DFT results

As2Te3, Si substituting for As (6-fold site) in a sheet, 1 in 12 by PBEsol → work function 4.45 eV